1. Sb2SnTe4 in R-3m, No. 166: HSE06 + SOC m_h* in the heaviest direction 0.30 m₀, m_dh* 0.085 m₀, hole effective density of states (Nv) at 300 K 6.2e+17 cm⁻³